Calculated properties

cleavage of adsorbed N₂H₄ into 2 surface-bound NH₂ fragments on the (111) surface of iridium already carrying 3.1 acetylacetonate groups per square nanometer, 1.61 nm² cell, acac: acetylacetonate
functional: harmonic transition-state theory on RPBE//rev-vdW-DF2
remark: the layer rearranges into a lower form than its reference; the layer has a lower arrangement that the search missed; the search may have missed a lower arrangement of the layer
base-10 logarithm of the per-site reverse rate constant in s⁻¹ at 300 °C and unit coverages: 5.3

the reaction CH3CH2OH* → CH3CH2O* + H* on Ru(0001) precovered with 9.8 CO per nm², 1.02 nm² cell
functional: harmonic transition-state theory on RPBE//rev-vdW-DF2
remark: the barrier may be too high, as the path starts above the reactants' lowest state
base-10 logarithm of the per-site reverse rate constant in s⁻¹ at 300 °C and unit coverages: 4.2

reaction RhCp(CO)* → Rh(Cp)* + CO* on Rh(100)
functional: harmonic transition-state theory on optB88-vdW//rev-vdW-DF2
remark: the same calculation in rev-vdW-DF2 missed its lab check on barriers
base-10 logarithm of the per-site reverse rate constant in s⁻¹ at 300 °C and unit coverages: 10.7